compound; space group; system; theory; remark; result
Fe3Co2Mn; P4/mmm; -3% biaxial strain in the (001) plane; PBE; -; "electronic density of states near the Fermi level (within about 0.2 eV) 0.965 states/eV per atom; spin polarization ratio near the Fermi energy -5.71 %; maximum spin magnetic moment on a single atom 2.706 μ_B; mean in-plane stress σ_∥ (positive = tensile) -6.093 GPa"
TaVCN; R3m; -; PBE; -; "electronic density of states near the Fermi level (within about 0.2 eV) 0.427 states/eV per atom; Fermi velocity averaged over the Fermi surface 4.671 10⁵ m/s"
PtPdNi2Si4; Pm; -0.8% isotropic strain within the (001) plane; PBEsol; -; "electronic density of states near the Fermi level (within about 0.2 eV) 0.263 states/eV per atom; strain-induced change in total energy 1.594 meV per atom; mean in-plane stress σ_∥ (positive = tensile) -2.383 GPa"
Ti5CN4; R-3m; using the Zr5CN4 cell parameters; revPBE; -; electronic density of states near the Fermi level (within about 0.2 eV) 0.582 states/eV per atom
CrFeZn2; P4/mmm; -; PW91; not the ground state; "electronic density of states near the Fermi level (within about 0.2 eV) 0.722 states/eV per atom; Fermi velocity averaged over the Fermi surface 2.529 10⁵ m/s; spin polarization ratio near the Fermi energy -31.34 %; maximum spin magnetic moment on a single atom 2.679 μ_B"
TiZr2TaSi4; Pmm2; -; r²SCAN; -; electronic density of states near the Fermi level (within about 0.2 eV) 0.500 states/eV per atom
YScPb; I4/mmm; -1.5% isotropic strain within the (001) plane; PBE; -; "electronic density of states near the Fermi level (within about 0.2 eV) 1.361 states/eV per atom; strain-induced change in total energy 5.109 meV per atom; mean in-plane stress σ_∥ (positive = tensile) -1.966 GPa"
ThHg2; P63/mmc; -2.4% isotropic strain within the (10-10) plane; PBEsol; -; "electronic density of states near the Fermi level (within about 0.2 eV) 0.664 states/eV per atom; mean in-plane stress σ_∥ (positive = tensile) -2.509 GPa"